Calculated properties

Task: estimate the MACE-MPA-0 (machine-learned potential) result for tetragonal BaSrNb2O6 (space group P4/mmm).
Answer: bulk modulus 163 GPa

Q: What does MACE-MPA-0+D3(BJ) (machine-learned potential) give for PtS2 (space group P-3m1) (remark: doubtful: it relaxed to a cell whose proportions differ from the given one's by over 8%)?
A: The bulk modulus is 51 GPa.

Task: estimate the PET-OMAD-S (machine-learned potential) result for tetragonal HfAgSi2 (space group P4/nmm).
Answer: bulk modulus 131 GPa

Task: estimate the PET-OMAD-S (machine-learned potential) result for trigonal TaNb3N4 (space group P3m1).
Answer: bulk modulus 241 GPa

Q: What does DFT (r2SCAN) give for L12 YPd3?
A: The bulk modulus is 139 GPa.

Task: estimate the PET-OMAD-S (machine-learned potential) result for tetragonal Na3AuBr4 (space group I4/mmm).
Answer: bulk modulus 24 GPa

Q: What does PET-MAD-S 1.6+D3(BJ) (machine-learned potential) give for tetragonal Al5N4As (space group I-4)?
A: The bulk modulus is 170 GPa.

Task: estimate the DFT-PBEsol result for cubic HfCd2 (space group Fd-3m).
Answer: bulk modulus 106 GPa